amorphous HfO2 with 6.7 OH per nm², reaction O-H* + Hf(NEtMe)4 → O-Hf(NEtMe)3* + HNEtMe (Hf(NEtMe)4 = tetrakis(ethylmethylamido)hafnium) at a full inhibitor layer of butanethiol (bound by BuSH + OH* → C4H9S* + H2O; 3.3 per nm²), less one molecule per cell,, 1.19 nm² cell | r2SCAN+rVV10 (remark: not checked against measurements; one patch of a glass that a learned potential made) | E_TS relative to the separated reactants: -0.99 eV | transition-state energy relative to the adsorbed state: 0.15 eV | change in transition-state energy on inhibition, inhibited minus uninhibited, most favourable site on each surface: 1.16 eV | ΔE, separated reactants → adsorbed products: -1.68 eV | energy of the separated products relative to the separated reactants: -1.40 eV
TiN(100) (clean surface), reaction Ru(dmbd)(CO)3 → Ru(dmbd)(CO)2* + CO* (Ru(dmbd)(CO)3 = tricarbonyl(2,3-dimethylbutadiene)ruthenium) at a full inhibitor layer of aniline (bound by aniline → C6H6N* + ½ H2; 4.5 per nm²), less one molecule per cell,, 1.78 nm² cell | r2SCAN+rVV10 (remark: not checked against measurements) | E_TS relative to the separated reactants: 0.64 eV | transition-state energy relative to the adsorbed state: 1.19 eV | change in transition-state energy on inhibition, inhibited minus uninhibited, most favourable site on each surface: 1.63 eV | ΔE, separated reactants → adsorbed products: 0.56 eV
bare tungsten(110), reaction Mo(cht)(CO)3 → C10H7MoO3* + H* (by C-H scission; Mo(cht)(CO)3 = tricarbonyl(cycloheptatriene)molybdenum) at a full inhibitor layer of acetylacetone (enol) (bound by Hacac → C5H7O2* + ½ H2; 2.7 per nm²), less one molecule per cell,, 1.48 nm² cell | rev-vdW-DF2//r2SCAN+rVV10 (remark: not checked against measurements) | E_TS relative to the separated reactants: -3.06 eV | transition-state energy relative to the adsorbed state: 0.48 eV | change in transition-state energy on inhibition, inhibited minus uninhibited, most favourable site on each surface: 2.19 eV | ΔE, separated reactants → adsorbed products: -3.70 eV
amorphous SiO₂ film surface with an areal OH density of 4.1/nm², reaction [C4H11O2Si]* + Ru(tmm)(CO)3 → [C4H11O2Si]Ru(tmm)(CO)2* + CO (Ru(tmm)(CO)3 = tricarbonyl(trimethylenemethane)ruthenium) at a full inhibitor layer of butyltrihydroxysilane (bound by Si(nBu)(OH)3 + H* → SiC4H11O2* + H2O; 2.8 per nm²), 1.45 nm² cell | optB88-vdW//r2SCAN+rVV10 (remark: not checked against measurements; an unconfirmed saddle; one patch of a glass that a learned potential made; the slab has a lower form) | E_TS relative to the separated reactants: 0.69 eV | transition-state energy relative to the adsorbed state: 1.60 eV
a-Si₃N₄ with 4.3 NH₂/nm² and 4.3 NH/nm², reaction [C2H2N3]* + Ru(EtCp)2 → EtCp* + [C2H2N3]Ru(EtCp) (Ru(EtCp)2 = bis(ethylcyclopentadienyl)ruthenium) at a full inhibitor layer of 1,2,4-triazole (bound by triazole + NH2* → C2H2N3* + NH3; 3.4 per nm²), 1.16 nm² cell | rev-vdW-DF2//r2SCAN+rVV10 (remark: not checked against measurements; from a constrained structure, not a true saddle; its edge-sharing tetrahedra may be unusually reactive; one patch of a glass that a learned potential made; the slab has a lower form) | E_TS relative to the separated reactants: 4.07 eV | transition-state energy relative to the adsorbed state: 4.87 eV
amorphous Al₂O₃ film surface with an areal OH density of 7.2/nm², reaction [CH3S]* + MoO2Cl2 → Cl* + [CH3S]MoO2Cl at a full inhibitor layer of methanethiol (bound by MeSH + OH* → CH3S* + H2O; 4.5 per nm²), 1.11 nm² cell | r2SCAN+rVV10 (remark: not checked against measurements; an unconfirmed saddle; one patch of a glass that a learned potential made; the slab has a lower form) | E_TS relative to the separated reactants: -0.33 eV | transition-state energy relative to the adsorbed state: 0.81 eV
bare ruthenium(0001), reaction [C4H8S]H* + RuO4 → [C4H8S]ORuO2(OH)* at a full inhibitor layer of butanethiol (bound by BuSH → C4H9S* + ½ H2; 5.7 per nm²), 1.57 nm² cell | r2SCAN+rVV10 (remark: not checked against measurements) | E_TS relative to the separated reactants: 0.13 eV | ΔE, separated reactants → adsorbed products: -1.82 eV
bare molybdenum(110), reaction HfCl4 → HfCl3* + Cl* at a full inhibitor layer of bis(dimethylamino)dimethylsilane (bound by SiMe2(NMe2)2 → SiC6H17N2* + ½ H2; 2.0 per nm²), 1.54 nm² cell | rev-vdW-DF2//r2SCAN+rVV10 (remark: not checked against measurements; the inhibitors move aside, over an unknown barrier; the top may be a constrained point on the way into the layer) | E_TS relative to the separated reactants: 0.23 eV | change in transition-state energy on inhibition, inhibited minus uninhibited, most favourable site on each surface: 3.07 eV
bare copper(111), reaction Zr(NMe2)4 → Zr(NMe2)3* + NMe2* (Zr(NMe2)4 = tetrakis(dimethylamido)zirconium) at a full inhibitor layer of butanethiol (bound by BuSH → C4H9S* + ½ H2; 6.1 per nm²), less one molecule per cell,, 1.48 nm² cell | rev-vdW-DF2//r2SCAN+rVV10 (remark: not checked against measurements; a higher saddle may lie on the way; a surface atom is drawn up, over an unknown barrier; an unconfirmed saddle) | E_TS relative to the separated reactants: 3.15 eV | transition-state energy relative to the adsorbed state: 3.69 eV | change in transition-state energy on inhibition, inhibited minus uninhibited, most favourable site on each surface: 4.01 eV
hydroxylated monoclinic ZrO₂(-111) with 4.5 bridging OH nm⁻², reaction Ru(tmm)(CO)3 → Ru(tmm)(CO)2* + CO (Ru(tmm)(CO)3 = tricarbonyl(trimethylenemethane)ruthenium) at a full inhibitor layer of butanethiol (bound by BuSH + OH* → C4H9S* + H2O; 3.0 per nm²), less one molecule per cell,, 1.33 nm² cell | r2SCAN+rVV10 (remark: not checked against measurements; from a constrained structure, not a true saddle; the constraint may raise the top) | E_TS relative to the separated reactants: 0.93 eV | transition-state energy relative to the adsorbed state: 1.89 eV | change in transition-state energy on inhibition, inhibited minus uninhibited, most favourable site on each surface: 0.23 eV
clean C54-TiSi₂(001) surface, reaction Ru(tmm)(CO)3 → Ru(tmm)(CO)2* + CO* (Ru(tmm)(CO)3 = tricarbonyl(trimethylenemethane)ruthenium) at a full inhibitor layer of 3-hexyne (bound by hexyne → C6H9* + H*; 2.6 per nm²), less one molecule per cell,, 1.57 nm² cell | rev-vdW-DF2//r2SCAN+rVV10 (remark: not checked against measurements; the slab has a lower form) | E_TS relative to the separated reactants: -1.05 eV | change in transition-state energy on inhibition, inhibited minus uninhibited, most favourable site on each surface: 1.21 eV
hydrogenated a-SiC containing 42 atom % H (Si₄₀C₄₄H₆₀ supercell), reaction Si-C + HF → Si-F + H-C of one molecule with one Si-C bond, at one 1.95 Å bond picked as typical, with the attacked Si bonded to 1 H and 3 C, and the leaving C to 4 Si at angles of 108°, 109° and 110° to the bond | r2SCAN+rVV10 (remark: barely checked against measurements; the glass is a bond-switching model; probably about 0.2 eV too low, to judge by coupled cluster on molecules; the highest of 2 saddles; a higher saddle may lie on the way) | transition-state energy relative to the gas-phase molecule and pristine glass: 1.89 eV | E_a (from the molecule's lowest state next to the bond): 2.03 eV